Computed values

formula; space group; case; method; remark; result
HfZrO4; Pc; Sc on Hf's site, polar orthorhombic phase, Hf and Zr in alternate (001) planes, charge 0, spin 1/2, about C1 symmetry; HSE06; a lower, rearranged state exists; "integrated spin density summed over all Hf sites -0.01 electrons; integrated spin density summed over all O sites 1.04 electrons; integrated spin density summed over all Sc sites -0.01 electrons; integrated spin density summed over all Zr sites -0.02 electrons"
baddeleyite-type HfO2; -; W_Hf-O_i complex, +1 charge state, S = 1/2, symmetry close to C1; PBEsol on HSE06 geometries; this charge is never the stable one; "integrated spin density summed over all Hf sites -0.02 electrons; integrated spin density summed over all O sites 1.02 electrons; integrated spin density summed over all W sites 0.00 electrons"